compound	symmetry	theory	net magnetic moment μ [μB/atom]
SrAu2Al2	P4/nmm	r2SCAN+rVV10	0.00